cubic MnRu₂Ti (Fm-3m, #225), (211) facet by DFT-r2SCAN => surface energy σ 2.65 J m-2
monoclinic BrI₂OTa (Cm, #8), (201) facet by r²SCAN+rVV10 => surface energy σ 0.16 J m-2